First-principles data

r²SCAN+rVV10 run on Hg2Se3Zn (space group Cc) (remark: may be too low, without LO-TO splitting) finished: ω_max = 217 1/cm
r2SCAN run on CsH5O12P3Re (space group P-1) finished: ω_max = 3351 1/cm, highest zone-centre LO frequency = 3351 1/cm, ⟨ω_ph⟩ = 736 1/cm, first-moment Debye temperature = 1411 K, max. phononic bandgap width = 1375 1/cm, ZPE = 136.8 meV/atom